crystal, symmetry, case, experiment, method, remark, result
VSbO2F6, "P-1, no. 2", CB electrons, -, r2SCAN with spin–orbit coupling, "The electrons are so heavy that they may hop rather than move in bands, which the calculation assumes", "S (300 K, doping 1e+18 cm⁻³) -769 μV/K; S (300 K, doping 1e+19 cm⁻³) -570 μV/K; S (300 K, doping 1e+20 cm⁻³) -371 μV/K; S (300 K, doping 1e+21 cm⁻³) -165 μV/K"
BaLaCuTeSe2, "Cmcm, no. 63", -, -, HSE06 with spin–orbit coupling, -, undoped Seebeck coefficient at 900 K -225 μV/K
BaAg2GeSe2S2, "C2, no. 5", -, -, r2SCAN+rVV10, -, highest lattice vibrational frequency 397 cm⁻¹; highest zone-centre LO frequency 397 cm⁻¹; phonon band centre 146 cm⁻¹; Debye temperature θD from the average phonon frequency 281 K; widest gap in the phonon density of states 74 cm⁻¹; E_ZPE 27.2 meV atom⁻¹
α-Pb3V2O8, "C2, no. 5", -, "Pb3V2O8 (P21/c): static permittivity 30 (ceramic, 298 K, approximate value)", r2SCAN, -, ε(0) 31.5
AgV(SO4)2, R-3, -, -, r2SCAN+U, -, computed band gap Eg 1.68 eV
K2CuVSe4, "Fddd, no. 70", -, -, HSE06 with spin–orbit coupling, -, intrinsic carrier density at 900 K 4.9e+15 per cm³
LaMgON, "Pca2_1, no. 29", -, -, r2SCAN, -, high-frequency dielectric constant 5.25; ε_ionic 16.2; optical index n 2.29; birefringence 0.199; normal-incidence reflectance below the band gap 0.154; clamped-ion polarisability 8.80 Å³ per formula unit
CaCu3Cr2Sb2O12, "Pn-3, no. 201", -, -, r2SCAN+U and HSE06, -, vibrational frequency with the highest IR intensity 527 cm⁻¹; infrared intensity IIR of the strongest IR-active phonon 5176 km/mol; sum of infrared (IR) band intensities 14477 km/mol; highest LO frequency of the IR-active modes 748 cm⁻¹
Y3MgAlS7, "P6_3, no. 173", -, -, r2SCAN, -, maximum longitudinal piezoelectric coefficient e33* 0.97 C m⁻²; maximum longitudinal piezoelectric strain constant 9.8 pC/N; maximum shear piezoelectric coefficient d 8.6 pC/N; magnitude of the piezoelectric charge constant under hydrostatic pressure 7.3 pC/N; effective g33 along the optimum direction 70.7 mV m/N; max. thickness-mode k² 6.2 %
MnCoGe, "P3m1, no. 156", absolute temperature 600 K, -, r2SCAN, "metallic, and in good metals electrons carry most of the heat; by PBEsol, their part is 15 W/(m K) at 300 K; the lattice part leaves out scattering by electrons, so may be too high", lattice thermal conductivity κL 1.9 W/m-K; lattice thermal conductivity κl in the absence of isotopic disorder 1.9 W/m-K; lattice contribution to the thermal conductivity with 100 nm grains 1.7 W/m-K; lattice thermal diffusivity (D_lat) 0.60 mm²/s; CV/V 3.17 MJ/(m³ K); heat-capacity-weighted anharmonic linewidth (% of frequency) 7.3
Nb2B3, "Cmcm, no. 63", -, -, r2SCAN, -, average Nb vibrational frequency ωav 225 cm⁻¹; average B vibrational frequency ωav 595 cm⁻¹
Si2Te3, "P-31m, no. 162", absolute temperature 600 K, -, r2SCAN+rVV10, -, "κ-weighted median phonon group velocity for transport along the most conductive direction 1.7 km s⁻¹; median phonon lifetime (heat-carrying modes, κ_max direction) 8.7 ps"
YAg3Te3, R-3, -, -, HSE06 with spin–orbit coupling, -, undoped electrical conductivity over relaxation time at 900 K 0.00055 ×10¹⁸ per Ω m s
HoNbO4, C2/c, -, -, r2SCAN, -, vibrational frequency with the highest IR intensity 586 cm⁻¹; infrared intensity IIR of the strongest IR-active phonon 1519 km/mol; sum of infrared (IR) band intensities 6417 km/mol; highest LO frequency of the IR-active modes 845 cm⁻¹
Ba5HfN4F2, "Amm2, no. 38", -, -, r2SCAN, -, highest LO frequency of the IR-active modes 655 cm⁻¹
Li4Ta3NbO12, "R3, no. 146", -, -, r2SCAN, signs depend on the cell's orientation, piezoelectric matrix element d11 (strain-charge form) 0.2 pC/N; piezoelectric matrix element d14 (strain-charge form) 0.3 pC/N; piezoelectric matrix element d15 (strain-charge form) -38.7 pC/N; piezoelectric matrix element d22 (strain-charge form) 13.0 pC/N; piezoelectric matrix element d31 (strain-charge form) 1.5 pC/N; piezoelectric matrix element d33 (strain-charge form) -7.3 pC/N